Simulation summary

Calculations on a Zn atom (bonded to 4 O; 2.62 Å from the defect) at an O vacancy holding one H (charge +1; as H on metal; the missing O was bonded to 1 Ga and 3 Zn; nearest metals Zn at 1.8 Å, Zn at 1.9 Å, Zn at 2.6 Å, Ga at 3.0 Å and In at 3.4 Å) in amorphous InGaZnO$_{4}$ with r²SCAN (remark: such values missed their lab check; a learned potential made the glass) yield a quadrupole coupling C_Q of ⁶⁷Zn of -22.6 MHz and a field-gradient asymmetry η of 0.89.